DFT results

r2SCAN meta-GGA predicts that a Zn atom (neighbours O at 1.94, 1.94, 1.96 and 2.17 Å; nearest metal In at 2.97 Å; 2.18 Å from the defect) at an O vacancy (charge +2; the missing O was bonded to 2 In and 2 Zn; nearest metals Zn at 2.2 Å, In at 2.3 Å, In at 2.5 Å, Zn at 2.5 Å and In at 3.4 Å) in a-In–Ga–Zn–O with cation ratio In:Ga:Zn = 10:1:1 (remark: such values missed their lab check; a learned potential made the glass) has a ⁶⁷Zn quadrupolar coupling constant C_Q of 32.6 MHz and an asymmetry parameter of the nuclear quadrupole interaction of 0.54.